Calculated properties

With DLPNO-CCSD(T)/CBS//B3LYP-D4 plus ωB97M-V/SMD solvation, we obtain for the aqueous cleavage of the Si-Si bond of SiF3-SiH2CH3 (a cluster model of carbon-doped silicon) by HF (3 further explicit waters, etchant at 1 mol/L, associative path) (remark: this method missed its lab check) a complexation free energy at 25 °C (reactant complex minus separated reactants) of 29.2 kJ/mol, a Gibbs energy of activation for TS1 measured from the separated reactants (Si-F formation and H transfer, 25 °C) of 34.0 kJ/mol, a ΔG(separated reactants → intermediate adduct) at 25 °C of 22.6 kJ/mol, a Gibbs energy at 25 °C of the second activated complex (Si–Si bond scission and 2 hydrogen transfers) taking the separated reactants as zero of 140.1 kJ/mol and a product-complex free energy at 25 °C, referenced to the free reactants of -102.1 kJ/mol.
With ωB97M-V/C-PCM//B3LYP-D4, we obtain for F⁻-induced rupture of the Si–Si bond in the model silicon cluster SiH$_2$(OH)-SiH$_3$ in water with NH$_4$⁺ present (1 M pre-complexed etchant, +3 explicit H2O, associative route) (remark: this method missed its lab check) a complexation free energy at 25 °C (reactant complex minus separated reactants) of 19.6 kJ/mol, a G$_{rel}$ of the 1st TS (forming Si–F bond, 25 °C, zero at separated reactants) of 39.1 kJ/mol, a G(first intermediate, adduct) − G(separated reactants) at 25 °C of 29.0 kJ/mol, a Gibbs free energy of TS2 (Si–Si bond cleavage) relative to the separated reactants at 25 °C of 53.3 kJ/mol, a G(INT2) − G(separated reactants) at 25 °C (bond broken, new group on the center) of 38.3 kJ/mol and a product-complex free energy at 25 °C, referenced to the free reactants of -83.7 kJ/mol.
Calculations on the cleavage of the Si–O bond in the Sn silicate model cluster Si(OH)$_3$-OSn(OH)$_3$ by aqueous H$_3$PO$_4$ (plus 3 explicit H2O, etchant conc. 1 M, proceeding associatively) with PBE0-D3(BJ)/SMD//B3LYP-D4 (remark: this method missed its lab check; includes the metal's uptake of water; the metal may hold too few waters; forms with a further bridge, which can be much lower, were left out) yield a complexation free energy at 25 °C (reactant complex minus separated reactants) of -43.4 kJ/mol, a G(first intermediate, adduct) − G(separated reactants) at 25 °C of -8.6 kJ/mol and a G(INT3, adduct) − G(separated reactants) at 25 °C of 4.5 kJ/mol.
Calculations on the Ge(GeH$_3$)$_2$(OH)-GeH$_3$ germanium cluster model with its Ge-Ge bond oxidized by H$_2$O$_2$ and HCl in aqueous solution (one-step oxidation mechanism, with 3 additional explicit waters, etchant as a preformed complex at 1 M) with LC-ωPBE-D3(BJ)/SMD//B3LYP-D4 (remark: this method missed its lab check) yield a complexation free energy at 25 °C (reactant complex minus separated reactants) of -0.2 kJ/mol, a Gibbs energy of the transition state relative to the separated reactants (2 Ge-O bonds form, Ge-Ge breaks and O-O breaks, 25 °C) of 143.8 kJ/mol and a product-complex free energy at 25 °C, referenced to the free reactants of -364.2 kJ/mol.
Calculations on the aqueous oxidation of the Si-Si bond of Si(NH2)3-SiH3 (a cluster model of silicon-rich nitride) by peracetic acid (1 M etchant, +3 explicit H2O, multi-step oxidation) with ωB97M-V/SMD//B3LYP-D4 (remark: this method missed its lab check) yield a complexation free energy at 25 °C (reactant complex minus separated reactants) of 16.0 kJ/mol, a G$_{rel}$ of the 1st TS (forming Si–O bond, 25 °C, zero at separated reactants) of 35.8 kJ/mol, a ΔG(separated reactants → intermediate adduct) at 25 °C of -19.3 kJ/mol, a Gibbs energy of the second transition state relative to the separated reactants, 2 Si-O bonds form, Si-Si breaks and O-O breaks, 25 °C of 4.0 kJ/mol and a product-complex free energy at 25 °C, referenced to the free reactants of -605.1 kJ/mol.
With ωB97M-V/C-PCM//B3LYP-D4, we obtain for the oxidative attack of CH3C(O)OOH on the Ge–H bond of the SiGe model cluster Ge(GeH$_3$)(SiH$_3$)$_2$-H in aqueous solution (oxidation in a single elementary step, 1 molar etchant, 3 more waters included explicitly) (remark: this method missed its lab check) a complexation free energy at 25 °C (reactant complex minus separated reactants) of 36.6 kJ/mol and a product-complex free energy at 25 °C, referenced to the free reactants of -322.5 kJ/mol.
Calculations on the aqueous oxidation of the Si-H bond of Si(OSiH3)(SiH3)2-H (a cluster model of silicon's native oxide) by peracetic acid with HF (3 further explicit waters, etchant at 1 mol/L, its parts already together, multistep oxidation) with LC-ωPBE-D3(BJ)/SMD//B3LYP-D4 (remark: this method missed its lab check) yield a complexation free energy at 25 °C (reactant complex minus separated reactants) of 26.9 kJ/mol, a first transition-state Gibbs energy referenced to infinitely separated reactants (silicon–oxygen bond formation and 3 hydrogen transfers, 25 °C) of 78.7 kJ/mol, a ΔG(separated reactants → intermediate adduct) at 25 °C of 72.6 kJ/mol, a G(TS2) − G(separated reactants), H–O forming, Si–H breaking, O–O breaking, 3 H transfers, 25 °C of 119.6 kJ/mol and a product-complex free energy at 25 °C, referenced to the free reactants of -429.1 kJ/mol.
With ωB97M-V/C-PCM//B3LYP-D4, we obtain for hydrolysis of the Si–N bond in the silicon nitride cluster model SiF$_3$-NHSiF$_3$ by water in aqueous solution (associative pathway in pure water, 3 extra explicit H2O) (remark: this method missed its lab check) a complexation free energy at 25 °C (reactant complex minus separated reactants) of 16.8 kJ/mol, a G$_{rel}$ of the 1st TS (forming Si–O bond, 25 °C, zero at separated reactants) of 25.7 kJ/mol, a G(first intermediate, adduct) − G(separated reactants) at 25 °C of -7.7 kJ/mol, a G(INT2, adduct) − G(separated reactants) at 25 °C of -7.0 kJ/mol, a Gibbs energy ΔG of transition state 3 (involving 2 hydrogen transfers) at 25 °C referenced to the reactants at infinite separation of 24.2 kJ/mol and a G(INT3, adduct) − G(separated reactants) at 25 °C of -5.1 kJ/mol.
Calculations on the GaF$_2$(H$_2$O)-NHGa(OH)$_2$(H$_2$O) + H$_2$O$_2$(aq) Ga-N bond-cleavage step without O-O scission, on a cluster model of GaN (3 additional explicit water molecules, 1 M etchant, pathway in which the metal first binds the incoming group) with ωB97M-V/SMD//B3LYP-D4 (remark: this method missed its lab check; includes the metal's uptake of water; the metal may hold too few waters; forms with a further bridge, which can be much lower, were left out) yield a complexation free energy at 25 °C (reactant complex minus separated reactants) of -8.9 kJ/mol, a Gibbs energy of the first transition state relative to the separated reactants (2 Ga-O bonds form and H transfer, 25 °C) of 27.0 kJ/mol, a Gibbs energy with respect to the infinitely separated reactants of the intermediate with the bond intact and a new group other than water coordinated to the metal at 25 °C of 1.7 kJ/mol, a ΔG of TS2 vs. separated reactants (Ga–N cleavage, 25 °C) of 63.7 kJ/mol and a product-complex free energy at 25 °C, referenced to the free reactants of -17.6 kJ/mol.
Calculations on the aqueous etch step in which HF$_2$⁻ breaks the Si-N bond of SiF$_2$-NH in silicon nitride modeled as the ring cluster SiF$_2$NH(SiH$_2$NH)$_3$ (plus 3 explicit H2O, etchant conc. 1 M, proceeding associatively) with PBE0-D3(BJ)/SMD//B3LYP-D4 (remark: this method missed its lab check) yield a complexation free energy at 25 °C (reactant complex minus separated reactants) of 16.8 kJ/mol, a G$_{rel}$ of the 1st TS (forming Si–F bond, 25 °C, zero at separated reactants) of 38.4 kJ/mol, a G(first intermediate, adduct) − G(separated reactants) at 25 °C of 9.4 kJ/mol, a Gibbs free energy change from the isolated reactants to the second transition state (involving 2 H transfers) at 25 °C of 23.6 kJ/mol, a G(INT2, adduct) − G(separated reactants) at 25 °C of 5.0 kJ/mol and a G(INT3, adduct) − G(separated reactants) at 25 °C of 6.2 kJ/mol.
Calculations on the cleavage of the Si–O bond by HF in water for the Si(OH)$_3$-OSi(OH)$_3$ cluster model of SiO$_2$ (plus 4 explicit H2O, etchant conc. 1 M, proceeding associatively) with LC-ωPBE-D3(BJ)/SMD//B3LYP-D4 (remark: this method missed its lab check) yield a complexation free energy at 25 °C (reactant complex minus separated reactants) of 19.1 kJ/mol, a G$_{rel}$ of the 1st TS (forming Si–F bond, 25 °C, zero at separated reactants) of 60.0 kJ/mol, a G(first intermediate, adduct) − G(separated reactants) at 25 °C of 29.4 kJ/mol, a Gibbs free energy change from the isolated reactants to the second transition state (hydrogen transfer) at 25 °C of 37.2 kJ/mol, a G(INT2, adduct) − G(separated reactants) at 25 °C of 38.5 kJ/mol and a free energy of the third transition state (Si-O bond breaking) with respect to the isolated reactants at 25 °C of 43.8 kJ/mol.